Simulation summary

At the PET-OMat-S (machine-learned potential) level, RhCo3 (space group R-3m) shows an elastic tensor component C44 of 87.71 GPa, a Voigt-Reuss-Hill Poisson ratio ν_VRH of 0.265, an aggregate compressional wave velocity VP of 5.775 km s⁻¹, a polycrystalline shear wave velocity of 3.266 km s⁻¹ and a θD^el of 473.6 K.